DFT results

At the PET-OMat-S (machine-learned potential) level, TaNbRu3 (Cmcm) shows a shear modulus (VRH average) of 68.71 GPa, a VRH Young's modulus of 186.7 GPa, a largest normal-mode wavenumber at the simulation cell's Brillouin-zone center of 251.1 cm-1, an energy of mixing ΔE_mix (reference states: Ta₂Ru₃ and Nb₂Ru₃, both in space group I4/mmm) of 0.814 meV per atom, a polycrystalline Poisson's ratio ν (Hill average) of 0.359 and a polycrystalline longitudinal sound velocity of 5.094 km/s.